crystal, symmetry, system, functional, remark, result
α-cristobalite SiO2(101) with 4.9 single Si-OH groups per nm², -, "reaction O-Ga(NMe2)2* + H → O-Ga(NMe2)* + HNMe2 (ligand's removal by a hydrogen atom; following O-H* + Ga(NMe2)3 → O-Ga(NMe2)2* + HNMe2; the grafted Ga is bonded to one O and one OH of the surface), periodic surface cell, 1.63 nm²", ωB97M-V//r²SCAN+rVV10, not checked against measurements, "adsorption energy prior to reaction, negative for binding 0.02 eV; reaction energy with both reactants and products at infinite separation -0.77 eV; reaction energy to the adsorbed product state, referenced to the separated reactants, before desorption -1.71 eV; desorption energy of the gas-phase product 0.94 eV"
"dimerized Ge(100) (2×1) with a monolayer of H, one on each dimer atom", -, "In atom (in C2H6In; bonded to 2 C, and to Ge of the surface) of the adsorbed product of the step Ge-H* + InMe3 → Ge-InMe2* + CH4, θ = 0.78 nm⁻²", PBEsol ΔSCF on r²SCAN+rVV10 geometries, "its lab check passed, but had no case like this; its calibration, in a metal, may not carry over; the product may have lower forms", BE(In 3d5/2) relative to E_vac of the surface prior to adsorption (single-line experimental calibration) 449.11 eV
amorphous In-Zn oxide (In:Zn = 1:3), -, "H atom (neighbours Zn at 1.63 Å (which has 4 O); nearest O at 2.31 and 2.48 Å; H at 1.30 Å) at two interstitial H from a split H2 (charge 0; as one H on metal and a hydroxyl; the metals nearest to either H are Zn at 1.6 Å, Zn at 2.3 Å, Zn at 2.4 Å, Zn at 2.4 Å and Zn at 2.6 Å)", LAK on r²SCAN geometries, "such values missed their lab check, which had only other elements; a learned potential made the glass", quadrupolar coupling C_Q(²H) 0.054 MHz; ηQ 0.55
the reaction CH3C(CH2)(CH3)NH2* → CH3C(CH2)2NH2* + H* on Pt(111), -, -, optB88-vdW//rev-vdW-DF2, the same calculation in rev-vdW-DF2 missed its lab check, forward activation barrier from the adsorbed reactant 0.81 eV
a-GaZnO (Ga:Zn = 5:1), -, "Ga atom (neighbours O at 1.85, 1.85, 1.86 and 1.92 Å; nearest metal Ga at 2.81 Å; 1.89 Å from the defect) at an O vacancy (charge +2; the missing O was bonded to 3 Ga; nearest metals Ga at 1.9 Å, Ga at 2.6 Å, Ga at 2.8 Å, Ga at 3.0 Å and Ga at 3.0 Å)", LAK on r²SCAN geometries, such values missed their lab check; a learned potential made the glass; includes a lasting rearrangement of the glass, ⁷¹Ga C_Q 23.1 MHz; ηQ 0.70
"a-HfO2 with OH at 6.7 per nm², then chlorine-substituted (Cl for OH, 3.3 per nm²)", -, "recoil ejection of Hf from the surface, outward normal kick, Hf site with 5 Hf-O and 2 Hf-Cl bonds to the surface, 3.39 Å down from the uppermost atom, 1.19 nm² surface cell at 0 K", PBEsol on r²SCAN geometries, not checked against measurements; a learned potential made the glass, energy required to fully detach neutral Hf without re-optimisation of any atomic positions 23.99 eV
near-interface V_Si-2H complex at SiO2 on Si0.75Ge0.25(001) coherently strained to Si, -, 3.5 Å from interface 1 on the Si0.75Ge0.25 side, r2SCAN, one site in one model; shallow levels aren't counted, most stable defect charge state with the Fermi energy at the valence-band maximum of Si0.75Ge0.25 0.00 e; stable charge state at the CBM of Si0.75Ge0.25 -1 e
H transfer from adsorbed CH3CH(CH3)O to the Si/Ti-terminated C54-TiSi2(131) surface (unit cell with a < b < c) to give CH3C(CH3)O* and H*, -, -, RPBE//rev-vdW-DF2, not checked against measurements, reaction energy at infinite separation of the adsorbed species 0.81 eV
cubic diamond (carbon), -, "point defect Tc(C), charge +1, spin 1, about Td symmetry, nucleus: C with 4 C at 1.51 to 1.56 Å, 2.58 Å from the atom with the most spin, mean of 12 alike", HSE06, -, principal ¹³C hyperfine coupling constant of smallest magnitude 14.5 MHz; ¹³C hyperfine tensor eigenvalue with the second-largest absolute value 14.5 MHz; largest-magnitude principal value of the ¹³C hyperfine tensor 20.5 MHz; core contribution to A_iso(¹³C) -1.19 MHz
a-InZnO (In:Zn = 2:1), -, "O atom (bonded to 3 In and 1 Zn; to 3 In without the defect; 3.94 Å from the defect) at interstitial H (charge -1; as H on metal; nearest metals In at 1.9 Å, In at 1.9 Å, In at 2.5 Å, In at 3.1 Å and In at 3.4 Å)", LAK on r²SCAN geometries, such values missed their lab check; a learned potential made the glass; the structure isn't a minimum in HSE06; usually not the lowest form at this charge; includes a lasting rearrangement of the glass, electric quadrupole coupling constant C_Q of the O-17 nucleus 3.99 MHz
an antiparallel bilayer of GaSe-type AlTe sliding from AbbA BaaB to AbbA CbbC stacking, -, "sites lettered from the bottom, anions in capitals", r²SCAN+rVV10, not checked against measurements, "interlayer binding energy (in AbbA BaaB stacking) 13.63 meV/Å²; ΔE_slide out of AbbA BaaB stacking 16.94 meV per unit cell; sliding barrier per area (out of AbbA BaaB stacking) 1.177 meV/Å²; Eb,slide out of AbbA CbbC stacking 14.04 meV per unit cell; peak interlayer shear stress (out of AbbA BaaB stacking) 240 MPa"
zinc-blende GaP, F-43m, "Mg on Ga's site next to a vacancy of P, charge +1, spin 1/2, about C3v symmetry, nucleus: P with 3 Ga at 2.32 to 2.35 Å and 1 Mg at 2.46 Å, 4.65 Å from the atom with the most spin, mean of 3 alike", r²SCAN on HSE06 geometries, this charge is never the stable one; the isotropic part lacks core polarization, A_iso(³¹P) 8.21 MHz; ³¹P anisotropic hyperfine coupling constant b (A∥ = a + 2b) 4.71 MHz
tetragonal strontium titanate, -, "Sc(Ti)–Sc(Ti) pair, charge 0, atom: Sc with 6 O at 2.02 to 2.09 Å, part of the defect", PBEsol ΔSCF on r²SCAN geometries, "such values missed their lab check, which had only other elements", ΔEB(Sc 2p) relative to Sc_Ti (q = -1) 0.02 eV
clean (10-10) surface of AlN, -, "reaction AsH3(g) → AsH2* + H* (dissociative adsorption; AsH2 goes to the Al atom and H to the N atom) at two top atoms that face each other across a trough (bare Al and bare N), slab area 1.23 nm² per cell", transition-state theory on r²SCAN+rVV10, this method missed its lab check on barriers, lg(k/s⁻¹) for passage over the barrier from the adsorbed state at 1100 °C 12.2; lg(k/s⁻¹) for passage over the barrier from the adsorbed state at 1350 °C 12.4; lg(k/s⁻¹) for passage over the barrier from the adsorbed state at 1600 °C 12.5
"In-substituted 4H-SiC (P63mc, dopant concentration 3.8×10²⁰ cm⁻³, 0.781% of Si positions)", -, "periodic neutral doping, h-site next to 4 C atoms, host r2SCAN lattice, site symmetry 3m", r2SCAN, "not checked against measurements; another form is close in energy, and other methods may prefer it", average linear lattice strain if the cell were allowed to relax 0.131 %; eigenstrain along the c axis 0.165 %; relative linear expansion perpendicular to c expected on cell optimization 0.115 %; dopant-induced linear strain normalized to dopant density 3.48 Å³; calculated shift in band-gap energy when only the dopants' lattice strain is included -0.002 eV
"wz-AlN:Mg,Zr with 16.7% Mg and 16.7% Zr as percentages of all cation sites", -, "ε = +3% (biaxial), (0001) film, Al32Mg8Zr8N48 SQS supercell, collective wurtzite-to-wurtzite inversion via the layered-hexagonal geometry", LDA, the same calculation in r2SCAN+rVV10 missed its lab check; real films switch at far lower fields, "forward-switching intrinsic Ec, from the steepest gradient of the energy–polarization path 8.4 MV/cm; Ec (intrinsic, max. path slope, backward) 7.7 MV/cm"